Computed values

Q: What does G0W0 with the Bethe-Salpeter equation (from r²SCAN) give for cubic spinel zinc gallate (remark: estimated for the indirect exciton, with the direct one at 5.00 eV)?
A: The theoretical optical gap E_opt from G_0W_0 plus the Bethe-Salpeter equation is 4.75 eV.

Task: estimate the G0W0 with the Wannier-Mott model (from r²SCAN) result for orthorhombic AlInBaTe4 in I222 (remark: estimated for the indirect exciton, with the direct one at 2.47 eV, and with the binding by the Wannier-Mott model).
Answer: theoretical optical gap E_opt from G_0W_0 plus the Bethe-Salpeter equation 2.26 eV

Q: What does G0W0 with the Bethe-Salpeter equation (from r²SCAN) give for rhombohedral YLa3O6 in R-3?
A: The theoretical optical gap E_opt from G_0W_0 plus the Bethe-Salpeter equation is 5.75 eV, the lowest zero-momentum exciton energy E_X (G0W0/BSE) is 5.77 eV and the theoretical E_b of the optical-gap exciton is 0.41 eV.

Measurements on Ba2BiInS5 (Cmc21) find a band gap of 1.55 eV.
Task: estimate the G0W0 with the Wannier-Mott model (from r²SCAN) result for Ba2BiInS5 in Cmc21 (remark: estimated for the indirect exciton, with the direct one at 2.98 eV, and with the binding by the Wannier-Mott model).
Answer: theoretical optical gap E_opt from G_0W_0 plus the Bethe-Salpeter equation 2.53 eV

Q: What does G0W0 with the Bethe-Salpeter equation (from r²SCAN) give for orthorhombic MoCsO2F3 in Imma?
A: The theoretical optical gap E_opt from G_0W_0 plus the Bethe-Salpeter equation is 3.54 eV, the lowest zero-momentum exciton energy E_X (G0W0/BSE) is 3.57 eV and the theoretical E_b of the optical-gap exciton is 3.36 eV.

Task: estimate the G0W0 with the Bethe-Salpeter equation (from r²SCAN) result for rhombohedral MgHfO3 (magnesium hafnate) in R-3.
Answer: theoretical optical gap E_opt from G_0W_0 plus the Bethe-Salpeter equation 6.66 eV, lowest zero-momentum exciton energy E_X (G0W0/BSE) 6.66 eV and theoretical E_b of the optical-gap exciton 0.96 eV

Task: estimate the G0W0 with the Bethe-Salpeter equation (from r²SCAN) result for cubic pyrochlore scandium pyrogermanate (remark: estimated for the indirect exciton, with the direct one at 5.69 eV).
Answer: theoretical optical gap E_opt from G_0W_0 plus the Bethe-Salpeter equation 5.59 eV

Task: estimate the G0W0 with the Wannier-Mott model (from r²SCAN) result for cubic ordered Ge0.125Si0.875 in P-43m (remark: with the binding by the Wannier-Mott model).
Answer: theoretical optical gap E_opt from G_0W_0 plus the Bethe-Salpeter equation 1.09 eV and lowest zero-momentum exciton energy E_X (G0W0/BSE) 1.09 eV